Ba₂Li (I4/mcm), lattice parameters set to Ba₂Zn values by HSE06 => mean density of states in a window of roughly ±0.2 eV centred on EF 1.111 states/eV per atom
PdCuIn₄ (I422) by HSE06 (remark: doubtful) => mean density of states in a window of roughly ±0.2 eV centred on EF 0.325 states/eV per atom
TiNb₅Sb₂ (P4̄m2) by r2SCAN+SOC => mean density of states in a window of roughly ±0.2 eV centred on EF 0.918 states/eV per atom
Ti₂Re (P3̄m1) by r2SCAN => mean density of states in a window of roughly ±0.2 eV centred on EF 0.905 states/eV per atom, Fermi velocity averaged over the Fermi surface 3.133 10⁵ m/s, direction-averaged Drude plasma frequency 4.457 eV, in-plane Drude plasma frequency 3.600 eV, intraband plasma frequency ωp (E ∥ c) 5.804 eV, orientation-averaged ρλ product 10.25 10⁻¹⁶ Ω m²
W4Cr (I4/m) by OFR2 => mean density of states in a window of roughly ±0.2 eV centred on EF 0.525 states/eV per atom
RaNiBr₆ (R3̄m), lattice parameters set to RaPdBr₆ values by SOGGA => mean density of states in a window of roughly ±0.2 eV centred on EF 0.433 states/eV per atom
La₂Pt₄ZnAg₃ (C222) by HSE06 => mean density of states in a window of roughly ±0.2 eV centred on EF 0.276 states/eV per atom
Ta3AuZn2 (P4/mmm) by HSE06 => mean density of states in a window of roughly ±0.2 eV centred on EF 0.367 states/eV per atom, Voigt–Reuss–Hill shear modulus 81.55 GPa, VRH Young's modulus 211.6 GPa, elastic constant C11 308.7 GPa, elastic constant C12 79.87 GPa, elastic constant C13 136.8 GPa
La₂Au (R3̄m), lattice parameters set to La₂Rh values by HSEsol => mean density of states in a window of roughly ±0.2 eV centred on EF 0.824 states/eV per atom, Fermi velocity averaged over the Fermi surface 4.134 10⁵ m/s
AuPd2Zn (P4/mmm) by r2SCAN (remark: doubtful: two programs disagree under PBEsol) => mean density of states in a window of roughly ±0.2 eV centred on EF 0.365 states/eV per atom, orientation-averaged ρλ product 12.52 10⁻¹⁶ Ω m², product of resistivity and electron mean free path in the ab plane 14.50 10⁻¹⁶ Ω m²
AgGaSi₅ (P4/mmm) by r2SCAN => mean density of states in a window of roughly ±0.2 eV centred on EF 0.340 states/eV per atom
CsCl-type nickel monoaluminide, uniaxial [110] strain of -2% by HSE06 => mean density of states in a window of roughly ±0.2 eV centred on EF 0.299 states/eV per atom, Fermi velocity averaged over the Fermi surface 9.616 10⁵ m/s, strain energy 3.152 meV atom⁻¹, uniaxial stress (+ tensile, − compressive) -4.304 GPa
Sb3AlNAs3 (Cm), on the lattice of In3AlNAs3 by HSEsol => mean density of states in a window of roughly ±0.2 eV centred on EF 0.277 states/eV per atom
PdPt₂Te₃Se₃ (R3) by rVV10 => mean density of states in a window of roughly ±0.2 eV centred on EF 0.416 states/eV per atom
LaPdAuZn (R3m), lattice parameters set to LaPdCuZn values by MS2 => mean density of states in a window of roughly ±0.2 eV centred on EF 0.482 states/eV per atom, Fermi velocity averaged over the Fermi surface 5.808 10⁵ m/s
WCu₂In (P4/mmm), lattice parameters set to WIr₂In values by LDA => mean density of states in a window of roughly ±0.2 eV centred on EF 0.409 states/eV per atom, Fermi velocity averaged over the Fermi surface 5.449 10⁵ m/s
NbCuNi₆ (Cmmm), pressure: 8 GPa by HSE06 => mean density of states in a window of roughly ±0.2 eV centred on EF 0.363 states/eV per atom
SrLa₂AlO (P4/mmm) by OFR2 => mean density of states in a window of roughly ±0.2 eV centred on EF 0.448 states/eV per atom
SrSn (Cmcm) by r2SCAN+D3(BJ) => mean density of states in a window of roughly ±0.2 eV centred on EF 0.401 states/eV per atom, Fermi velocity averaged over the Fermi surface 4.073 10⁵ m/s
BaAgGa3 (I4mm) by WC => mean density of states in a window of roughly ±0.2 eV centred on EF 0.430 states/eV per atom
Y₂Sc₆N (Fm3̄m) by WC => mean density of states in a window of roughly ±0.2 eV centred on EF 1.627 states/eV per atom
Li₂AuIn (F4̄3m) by r2SCAN+rVV10 => mean density of states in a window of roughly ±0.2 eV centred on EF 0.289 states/eV per atom, Fermi velocity averaged over the Fermi surface 11.15 10⁵ m/s
NiAs-type PtSn, -0.8% isotropic strain within the (112̄0) plane by r2SCAN => mean density of states in a window of roughly ±0.2 eV centred on EF 0.342 states/eV per atom, Fermi velocity averaged over the Fermi surface 10.47 10⁵ m/s, strain energy 1.808 meV atom⁻¹, avg. in-plane stress (+ = tension) -1.704 GPa
WCo₅ (P6̄2m) by LDA => mean density of states in a window of roughly ±0.2 eV centred on EF 1.200 states/eV per atom, spin polarisation in the vicinity of the Fermi level -20.79 %, maximum site-projected spin moment 0.733 μ_B
NbPd2 (Immm), -3% biaxial strain in the (100) plane by PBEsol => mean density of states in a window of roughly ±0.2 eV centred on EF 0.602 states/eV per atom, Fermi velocity averaged over the Fermi surface 4.997 10⁵ m/s, strain energy 31.08 meV atom⁻¹, avg. in-plane stress (+ = tension) -10.39 GPa
Fe₂CrCSn (P4/mmm), uniaxial [001] strain of -1.5% by mBEEF => mean density of states in a window of roughly ±0.2 eV centred on EF 0.701 states/eV per atom, spin polarisation in the vicinity of the Fermi level -40.63 %, maximum site-projected spin moment 2.381 μ_B, strain energy 1.996 meV atom⁻¹, uniaxial stress (+ tensile, − compressive) -3.430 GPa
TaWCSe₂ (P3m1) by rev-vdW-DF2 => mean density of states in a window of roughly ±0.2 eV centred on EF 0.359 states/eV per atom, Voigt–Reuss–Hill shear modulus 42.69 GPa, VRH Young's modulus 105.9 GPa, elastic constant C11 230.0 GPa, elastic constant C12 60.44 GPa, elastic constant C13 21.55 GPa
AgCuSn2 (P4/mmm) by SCAN+rVV10 => mean density of states in a window of roughly ±0.2 eV centred on EF 0.306 states/eV per atom, Fermi velocity averaged over the Fermi surface 10.25 10⁵ m/s
SrCuGe₃ (I4mm) by rSCAN => mean density of states in a window of roughly ±0.2 eV centred on EF 0.216 states/eV per atom
nickel mononitride (NiN) (F4̄3m) by SCAN => mean density of states in a window of roughly ±0.2 eV centred on EF 0.868 states/eV per atom, Fermi velocity averaged over the Fermi surface 5.121 10⁵ m/s
Hf2ZrTiN2 (Amm2) by r2SCAN+D3(BJ) => mean density of states in a window of roughly ±0.2 eV centred on EF 0.407 states/eV per atom
hcp ruthenium (P6₃/mmc) by LDA+SOC => mean density of states in a window of roughly ±0.2 eV centred on EF 0.788 states/eV per atom, Fermi velocity averaged over the Fermi surface 6.825 10⁵ m/s